First-principles data

compound	symmetry	case	theory	remark	result
2H-tungsten telluride	-	p-type carriers	r²SCAN + SOC	The undoped crystal's own electrons and holes change the coefficient by 10 μV/K or more up to 10¹⁹ per cm³ at 900 K, and the second set's often at heavier doping and lower temperature too. Those values hang on the gap, and on giving electrons and holes the same relaxation time. r2SCAN usually makes a gap too narrow. HSE06 gives these bands a gap of 0.98 eV	thermoelectric power (TEP) at 900 K with doping of 1e+18 per cubic centimetre 42 μV K⁻¹; thermoelectric power (TEP) at 900 K with doping of 1e+19 per cubic centimetre 405 μV K⁻¹; thermoelectric power (TEP) at 900 K with doping of 1e+20 per cubic centimetre 259 μV K⁻¹; thermoelectric power (TEP) at 900 K with doping of 1e+21 per cubic centimetre 105 μV K⁻¹
rock-salt zirconium monocarbide	Fm-3m	electrons in the conduction band	r²SCAN + SOC	The undoped crystal's own electrons and holes change the coefficient by 10 μV/K or more up to 10²¹ per cm³ at 300 K, up to 10²¹ at 600 K and up to 10²¹ at 900 K, and the second set's often at heavier doping and lower temperature too. Those values hang on the overlap, and on giving electrons and holes the same relaxation time. r2SCAN can close a real gap. HSE06 gives these bands no gap	thermoelectric power (TEP) at 900 K with doping of 1e+18 per cubic centimetre -15 μV K⁻¹; thermoelectric power (TEP) at 900 K with doping of 1e+19 per cubic centimetre -15 μV K⁻¹; thermoelectric power (TEP) at 900 K with doping of 1e+20 per cubic centimetre -16 μV K⁻¹; thermoelectric power (TEP) at 900 K with doping of 1e+21 per cubic centimetre -25 μV K⁻¹
K3(B12H12)I	R-3m	p-type carriers	r²SCAN + SOC	-	thermoelectric power (TEP) at 900 K with doping of 1e+18 per cubic centimetre 773 μV K⁻¹; thermoelectric power (TEP) at 900 K with doping of 1e+19 per cubic centimetre 575 μV K⁻¹; thermoelectric power (TEP) at 900 K with doping of 1e+20 per cubic centimetre 376 μV K⁻¹; thermoelectric power (TEP) at 900 K with doping of 1e+21 per cubic centimetre 174 μV K⁻¹
Sr3P14	P2_1/c	electrons in the conduction band	HSE06 + SOC	-	thermoelectric power (TEP) at 900 K with doping of 1e+18 per cubic centimetre -744 μV K⁻¹; thermoelectric power (TEP) at 900 K with doping of 1e+19 per cubic centimetre -546 μV K⁻¹; thermoelectric power (TEP) at 900 K with doping of 1e+20 per cubic centimetre -348 μV K⁻¹; thermoelectric power (TEP) at 900 K with doping of 1e+21 per cubic centimetre -154 μV K⁻¹
Sc4GeTe4	C2/m	p-type carriers	r²SCAN + SOC	The undoped crystal's own electrons and holes change the coefficient by 10 μV/K or more up to 10²⁰ per cm³ at 300 K, up to 10²⁰ at 600 K and up to 10²⁰ at 900 K, and the second set's often at heavier doping and lower temperature too. Those values, of which some even have their sign reversed, hang on the overlap, and on giving electrons and holes the same relaxation time. r2SCAN can close a real gap. HSE06 gives these bands no gap	thermoelectric power (TEP) at 900 K with doping of 1e+18 per cubic centimetre -34 μV K⁻¹; thermoelectric power (TEP) at 900 K with doping of 1e+19 per cubic centimetre -33 μV K⁻¹; thermoelectric power (TEP) at 900 K with doping of 1e+20 per cubic centimetre -26 μV K⁻¹; thermoelectric power (TEP) at 900 K with doping of 1e+21 per cubic centimetre 38 μV K⁻¹
CdGaPS	R3m	electrons in the conduction band	r²SCAN + SOC	-	thermoelectric power (TEP) at 900 K with doping of 1e+18 per cubic centimetre -390 μV K⁻¹; thermoelectric power (TEP) at 900 K with doping of 1e+19 per cubic centimetre -206 μV K⁻¹; thermoelectric power (TEP) at 900 K with doping of 1e+20 per cubic centimetre -113 μV K⁻¹
Sr5Ge2N6	C2/c	p-type carriers	HSE06 + SOC	-	thermoelectric power (TEP) at 900 K with doping of 1e+18 per cubic centimetre 734 μV K⁻¹; thermoelectric power (TEP) at 900 K with doping of 1e+19 per cubic centimetre 536 μV K⁻¹; thermoelectric power (TEP) at 900 K with doping of 1e+20 per cubic centimetre 339 μV K⁻¹; thermoelectric power (TEP) at 900 K with doping of 1e+21 per cubic centimetre 149 μV K⁻¹
MgPdPt2O6	Cmmm	p-type carriers	HSE06 + SOC	-	thermoelectric power (TEP) at 900 K with doping of 1e+18 per cubic centimetre 746 μV K⁻¹; thermoelectric power (TEP) at 900 K with doping of 1e+19 per cubic centimetre 548 μV K⁻¹; thermoelectric power (TEP) at 900 K with doping of 1e+20 per cubic centimetre 349 μV K⁻¹; thermoelectric power (TEP) at 900 K with doping of 1e+21 per cubic centimetre 148 μV K⁻¹